crystal  system  theory  remark  Bader atomic charge q(C) in the electronic ground state [e]  atoms-in-molecules (AIM) charge on C with the core vacancy present and its charge counted [e]  increase in the adsorbate's Bader electron population with the core hole (an overestimate of the charge transfer)  spread of initial-state C 1s binding-energy shifts over like sites (maximum minus minimum) [eV]
hydroxylated α-cristobalite SiO₂(101) (single silanols, 4.9 OH/nm²)  C atom (in C8H19MoN2; bonded to 3 H and C; one of 6 alike) of the adsorbed product of the step O-Mo(NtBu)2(NMe2)* → O-MoH(NtBu)2* + MeN=CH2 (earlier: Mo(NtBu)2(NMe2)2 binds at O-H and loses NMe2 as HNMe2), areal coverage of 0.61 per square nanometer  r²SCAN on r²SCAN+rVV10 geometries  the product may have lower forms  0.05  -1.08  0.09  0.36